Task: estimate the r²SCAN on HSE06 geometries result for an O–O defect pair (O(i)–O(i)) in polar orthorhombic HfO2 (Pca21) (charge -1, spin 1/2, about C1 symmetry, nucleus: O with 1 O at 1.43 Å and 3 Hf at 2.08 to 2.69 Å, part of the defect, 3.0 Å from the atom with the most spin) (remark: this charge is never the stable one; the electron may be partly the host's own; in a test radical the isotropic part was over 25% off the all-electron value).
Answer: isotropic ¹⁷O hyperfine coupling a -0.09 MHz and axial ¹⁷O hyperfine coupling b (A∥ = a + 2b) -0.42 MHz

Task: estimate the HSE06 result for a Nb–O defect pair (Nb(Zr)–O(i)) in m-ZrO2 (charge 0, spin 1/2, about C1 symmetry, nucleus: O with 1 O at 2.03 Å and 3 Zr at 2.10 to 2.21 Å, 2.03 Å from the atom with the most spin) (remark: this charge is never the stable one).
Answer: isotropic ¹⁷O hyperfine coupling a -52.1 MHz, axial ¹⁷O hyperfine coupling b (A∥ = a + 2b) -67.3 MHz, quadrupole coupling eQVzz/h of ¹⁷O -4.31 MHz, field-gradient asymmetry η 0.32, net spin on the atom (in its Voronoi cell) 0.400 electrons and net s spin on the atom (in its PAW sphere) 0.009 electrons

Task: estimate the r²SCAN on HSE06 geometries result for Fe on Hf's site in HfSiO4 (I41/amd) (charge 0, spin 3, about C1 symmetry, nucleus: O with 1 Si at 1.63 Å, 1 Fe at 2.11 Å and 1 Hf at 2.26 Å, 2.11 Å from the atom with the most spin) (remark: the ground state is unsure; in a test radical the isotropic part was over 25% off the all-electron value).
Answer: isotropic ¹⁷O hyperfine coupling a -13.9 MHz and axial ¹⁷O hyperfine coupling b (A∥ = a + 2b) -1.52 MHz

Task: estimate the PBEsol on HSE06 geometries result for a Hf–O defect pair (Hf(Y)–O(i)) in bixbyite Y2O3 (charge 0, spin 1/2, on the Y site with 6 O at a mean 2.28 Å, about C1 symmetry, nucleus: O with 1 Hf at 2.11 Å, 1 O at 2.16 Å and 3 Y at 2.29 to 2.52 Å, part of the defect and with the most spin) (remark: this charge is never the stable one).
Answer: isotropic ¹⁷O hyperfine coupling a -35.3 MHz, axial ¹⁷O hyperfine coupling b (A∥ = a + 2b) -78.6 MHz, quadrupole coupling eQVzz/h of ¹⁷O -8.53 MHz and net spin on the atom (in its Voronoi cell) 0.510 electrons

Task: estimate the PBEsol on HSE06 geometries result for Cr on the Al site in α-Al2O3 (charge -1, spin 2, about C1 symmetry, nucleus: O with 3 Al at 1.80 to 1.91 Å and 1 Cr at 2.02 Å, 2.02 Å from the atom with the most spin).
Answer: isotropic ¹⁷O hyperfine coupling a -3.75 MHz, axial ¹⁷O hyperfine coupling b (A∥ = a + 2b) -0.36 MHz, quadrupole coupling eQVzz/h of ¹⁷O 1.98 MHz and net spin on the atom (in its Voronoi cell) 0.072 electrons

Q: What does PBEsol on HSE06 geometries give for a La–H defect pair (La(Hf)–H(i)) in ordered Hf0.5Zr0.5O2 (Pc) (polar orthorhombic phase, Hf and Zr in alternate (001) planes, charge +1, spin 1/2, about C1 symmetry, nucleus: O with 1 O at 2.07 Å, 1 Hf at 2.09 Å, 1 Zr at 2.11 Å and 1 La at 2.31 Å, with the most spin) (remark: a lower, rearranged state exists)?
A: The isotropic ¹⁷O hyperfine coupling a is -38.5 MHz, the axial ¹⁷O hyperfine coupling b (A∥ = a + 2b) is -69.3 MHz, the quadrupole coupling eQVzz/h of ¹⁷O is -6.66 MHz and the net spin on the atom (in its Voronoi cell) is 0.432 electrons.

Task: estimate the r²SCAN on HSE06 geometries result for a Zn–vacancy defect pair (Zn(Ga)–V(O)) in monoclinic Ga2O3 (charge 0, spin 1/2, on the O site with 3 Ga at a mean 1.91 Å and the Ga site with 6 O at a mean 2.00 Å, about C1 symmetry, nucleus: O with 3 Ga at 1.84 to 1.95 Å, 1.85 Å from the atom with the most spin) (remark: this charge is never the stable one; in a test radical the isotropic part was over 25% off the all-electron value).
Answer: isotropic ¹⁷O hyperfine coupling a -52.4 MHz and axial ¹⁷O hyperfine coupling b (A∥ = a + 2b) -10.5 MHz

Q: What does PBEsol on HSE06 geometries give for Os on In's site in bixbyite In2O3 (Ia-3) (charge +3, spin 1, on the In site with 6 O at a mean 2.19 Å, about C2 symmetry, nucleus: O with 1 Os at 2.08 Å and 3 In at 2.16 to 2.30 Å, 2.08 Å from the atom with the most spin, mean of 2 alike)?
A: The isotropic ¹⁷O hyperfine coupling a is 1.00 MHz, the axial ¹⁷O hyperfine coupling b (A∥ = a + 2b) is -2.25 MHz, the quadrupole coupling eQVzz/h of ¹⁷O is -2.41 MHz and the net spin on the atom (in its Voronoi cell) is 0.034 electrons.

Q: What does r²SCAN on HSE06 geometries give for an Ag–N defect pair (Ag(Zn)–N(O)) in wurtzite ZnO (P63mc) (charge +2, spin 1, about Cs symmetry, nucleus: O with 3 Zn at 1.92 to 1.94 Å and 1 Ag at 2.25 Å, 3.24 Å from the atom with the most spin, mean of 2 alike) (remark: in a test radical the isotropic part was over 25% off the all-electron value)?
A: The isotropic ¹⁷O hyperfine coupling a is -8.94 MHz and the axial ¹⁷O hyperfine coupling b (A∥ = a + 2b) is -3.53 MHz.

Task: estimate the r²SCAN on HSE06 geometries result for Y on the Ge site in alpha-quartz GeO2 (P3121) (charge +1, spin 1, about C1 symmetry, nucleus: O with 1 Ge at 1.70 Å and 1 Y at 2.01 Å, 3.03 Å from the atom with the most spin) (remark: a lower, rearranged state exists; the ground state is unsure; in a test radical the isotropic part was over 25% off the all-electron value).
Answer: isotropic ¹⁷O hyperfine coupling a -3.19 MHz and axial ¹⁷O hyperfine coupling b (A∥ = a + 2b) -3.69 MHz

Q: What does DD-PBE0 on HSE06 geometries give for Y on the Zr site in zircon-type ZrSiO4 (charge 0, spin 1/2, about C1 symmetry, nucleus: O with 1 Si at 1.66 Å and 2 Zr at 2.13 to 2.83 Å, with the most spin) (remark: the defect's images may have set the spin's place)?
A: The isotropic ¹⁷O hyperfine coupling a is -55.2 MHz, the axial ¹⁷O hyperfine coupling b (A∥ = a + 2b) is -91.6 MHz, the quadrupole coupling eQVzz/h of ¹⁷O is -9.71 MHz and the net spin on the atom (in its Voronoi cell) is 0.568 electrons.

Q: What does DD-PBE0 on HSE06 geometries give for Al on Si's site next to Zr on Si's site in α-quartz SiO2 (P3221) (charge 0, spin 1/2, about C1 symmetry, nucleus: O with 1 Si at 1.61 Å and 1 Al at 1.73 Å, 2.39 Å from the atom with the most spin) (remark: HSE06, which gave the structure, may spread the hole too far)?
A: The isotropic ¹⁷O hyperfine coupling a is -36.9 MHz, the axial ¹⁷O hyperfine coupling b (A∥ = a + 2b) is -26.9 MHz, the quadrupole coupling eQVzz/h of ¹⁷O is 2.58 MHz and the net spin on the atom (in its Voronoi cell) is 0.149 electrons.

Task: estimate the r²SCAN on HSE06 geometries result for a F–Ge defect pair (F(O)–Ge(La)) in hexagonal La2O3 (charge +1, spin 1/2, on the O site with 6 La at a mean 2.73 Å, about Cs symmetry, nucleus: O with 1 Ge at 1.93 Å and 3 La at 2.50 to 2.58 Å, 1.93 Å from the atom with the most spin, mean of 2 alike) (remark: this charge is never the stable one; in a test radical the isotropic part was over 25% off the all-electron value).
Answer: isotropic ¹⁷O hyperfine coupling a -107 MHz and axial ¹⁷O hyperfine coupling b (A∥ = a + 2b) -20.2 MHz

Q: What does HSE06 give for Zn on the Sn site in rutile SnO2 (charge 0, spin 1, about C2v symmetry, nucleus: O with 2 Sn at 2.14 to 2.16 Å and 1 Zn at 2.32 Å, with the most spin, mean of 2 alike) (remark: a lower, rearranged state exists)?
A: The isotropic ¹⁷O hyperfine coupling a is -25.3 MHz, the axial ¹⁷O hyperfine coupling b (A∥ = a + 2b) is -66.9 MHz, the quadrupole coupling eQVzz/h of ¹⁷O is -14.1 MHz, the field-gradient asymmetry η is 0.41, the net spin on the atom (in its Voronoi cell) is 0.924 electrons and the net s spin on the atom (in its PAW sphere) is 0.013 electrons.

Task: estimate the PBEsol on HSE06 geometries result for Mn on Ti's site in anatase TiO2 (I41/amd) (charge -1, spin 2, about D2d symmetry, nucleus: O with 2 Ti at 1.85 to 1.92 Å and 1 Mn at 2.02 Å, 2.02 Å from the atom with the most spin, mean of 4 alike).
Answer: isotropic ¹⁷O hyperfine coupling a -10.1 MHz, axial ¹⁷O hyperfine coupling b (A∥ = a + 2b) -0.56 MHz, quadrupole coupling eQVzz/h of ¹⁷O -1.69 MHz and net spin on the atom (in its Voronoi cell) 0.042 electrons